Fe5Si3 (P63/mcm): theory against experiment

### Debye temperature
| source | value | notes |
|---|---|---|
| r²SCAN | 514 K | calculated |
| lab | 423 K | calorimetric |
| lab | 418 K | - |